Computed values

| crystal | space group | case | method | theoretical widest DOS gap near the Fermi level EF [eV] | theoretical E_LUMO − E_HOMO [eV] | expt. |
|---|---|---|---|---|---|---|
| N2S2SeY4 | C2/m | neutral nitrogen vacancy (V_N), 27 atoms per supercell | r²SCAN | 1.453 | 0.000 | - |
| CuGaSnSe4 | I-4 | Hg substituting for Ga, 1 in 5 | GGA-PBEsol | 0.234 | 0.000 | undoped CuGaSnSe4 (tetragonal): band gap 1.42 eV |
| As2GeTe4 | R-3m | rhenium atom occupying a tellurium lattice site (Re_Te) (3-fold site), 1/16 substitution | DFT-LDA | 0.226 | 0.000 | - |
| InAl4PAs4 | Imm2 | Si substituting for Al (site 2 of 4), 1 in 20 | AM05 | 1.234 | 0.000 | - |